DFT results

Compound	System	Functional	Remark	IR intensity gain per cell, expressed as a single line of equal peak height [km/mol]
bare α-quartz SiO2(0001), closed by siloxane bridges	gain peak (mostly the symmetric C-H stretch of CH3 bonded to C) in the infrared difference spectrum (after less before, reacting groups only, field normal to the surface, 20 cm-1 line width) of the step Hf(NEtMe)4 → Hf(NEtMe)3* + NEtMe*, computational cell 1.4 nm² in area	r2SCAN+rVV10	not checked against measurements; the product may have lower forms	38
Ge(100)-(2×1), with one H on each dimer atom	gain peak (mostly the antisymmetric C-H stretch of CH3 bonded to N) in the infrared difference spectrum (after less before, reacting groups only, field normal to the surface, 20 cm-1 line width) of the step Ge-H* + SiMe3(NMe2) → Ge-NMe2* + SiHMe3, 1.3 nm² cell	r2SCAN+rVV10	not checked against measurements; this method's intensities are noisy on Si and Ge, and weak ones by twofold or more; the product may have lower forms	15
bare β-Si3N4(0001)	gain peak (mostly the symmetric C-H stretch of CH3 bonded to C) in the infrared difference spectrum (after less before, reacting groups only, field normal to the surface, 20 cm-1 line width) of the step Hf(NEtMe)4 → Hf(NEtMe)3* + NEtMe*, 1.5 nm² cell	r2SCAN+rVV10	not checked against measurements; the product may have lower forms	39
hydroxylated (0001) surface of α-Al$_2$O$_3$ at a bridging OH coverage of 15.3 nm⁻²	gain peak (mostly the O-H stretch of hydrogen-bonded OH bonded to two Al and Hf; the lower in wavenumber of 2 such) in the infrared difference spectrum (after less before, reacting groups only, field normal to the surface, 20 cm-1 line width) of the step O-H* + HfCl4 → O-HfCl3* + HCl, computational cell 1.4 nm² in area	r2SCAN+rVV10	not checked against measurements; the product may have lower forms	3.7